Calculated properties

gaseous InMe2(OiPr)⁻, doublet, anion of: isopropoxodimethylindium; ωB97X-D3(BJ); Hirshfeld spin population summed over the atoms of the isopropoxido ligand 0.07
gaseous SiF2(OiPr), name: difluoro(isopropoxo)silicon; ωB97X-D3(BJ); Hirshfeld spin population summed over the atoms of the isopropoxido ligand 0.11